Calculated properties

Task: estimate the r2SCAN+rVV10 result for copper diselenide (CuSe2) (space group Pa-3).
Answer: elongation of the equilibrium shape 1, flatness of the equilibrium shape 1, mean surface energy of the equilibrium shape 0.419 J/m² and formation energy of a 5 nm particle -0.073 eV per atom

Q: What does r2SCAN meta-GGA give for the (130) Ta4SiC2 surface (space group Cmcm)?
A: The adsorption energy of F by r2SCAN is -1.818 eV.

Q: What does r2SCAN+rVV10 give for the (011) surface of NaAgTe (space group Pnma)?
A: The surface energy is 0.48 J/m2.

Q: What does r2SCAN+rVV10 give for Bi2In2Se5 (space group P3m1)?
A: The shear modulus is 17 GPa and the Young's modulus is 43 GPa.

Q: What does r2SCAN meta-GGA give for ScCoSn (space group Pnma)?
A: The largest atomic moment is 1.38 μB, the magnetisation is 0.00 T, the size of the spin polarisation at Fermi level is 0.00 % and the lead of parallel spins over the best other order is -61 meV per magnetic atom.

Q: What does r2SCAN meta-GGA give for Ca2Ru3O8 (space group C2/m)?
A: The formation energy is -1.84 eV/atom.

Task: estimate the r2SCAN+rVV10 result for Y3SiN2 (space group P6_3/mmc).
Answer: volume 17.4 Å³/atom

Task: estimate the r2SCAN meta-GGA result for Ba2SrIn2O6 (space group I4/mmm).
Answer: volume 16.6 Å³/atom